Al2SSe2 [No. 109] was studied in HSE06, where its theoretical minimum direct band gap equals 3.605 eV and its directional harmonic mean hole mass ⟨1/mh*⟩⁻¹ equals 0.523 m0.

Within r2SCAN, Ca2Fe2N3 [No. 12] (remark: doubtful) is found to have a formation energy per atom of -0.50 eV/atom.

Within r2SCAN, Pt3Zr [No. 139] is found to have a bulk modulus B0 of 236 GPa.

FeNi2Ti [No. 139] (in the unit cell of TiFePt2) was studied in WC (remark: doubtful), where its mean density of states in a window of roughly ±0.2 eV centred on EF equals 0.904 states/eV per atom, its Fermi velocity averaged over the Fermi surface equals 2.842 10⁵ m/s, its near-EF spin polarization equals -53.04 % and its largest single-site spin moment (m_max) equals 2.661 Bohr magnetons.

C2Ge3Si [No. 8] (P = 7.5 GPa) was studied in r2SCAN-L, where its mean density of states in a window of roughly ±0.2 eV centred on EF equals 0.061 states/eV per atom.

Within mTASK, Na2CdBr4 [Cmmm] (-2.25% uniaxial strain along [001], other dimensions held) is found to have a median of the optical transition energies of 11.85 eV.

O2SSeTe2 [No. 6] was studied in CAM-B3LYP, where its theoretical minimum direct band gap equals 5.112 eV and its median of the optical transition energies equals 7.899 eV.

Ba2Cu3FeGa10 [No. 8] was studied in r2SCAN+rVV10+SOC, where its theoretical energy band gap equals 0.00 eV.

Within LDA, Ga5RuU [No. 123] (uniaxially strained by +2.4% along [001]) is found to have a magnetic moment per atom of 0.00 Bohr magnetons per atom.

Mg3O6Sc2 [No. 160] was studied in PBEsol, where its directional harmonic mean hole mass ⟨1/mh*⟩⁻¹ equals 1.307 m0.

Ir2Sc4Tl [No. 166] was studied in PBEsol, where its mean density of states in a window of roughly ±0.2 eV centred on EF equals 0.561 states/eV per atom.

Within vdW-DF3-opt1, In2MgN4Sn [No. 25] is found to have a mean density of states in a window of roughly ±0.2 eV centred on EF of 0.038 states/eV per atom.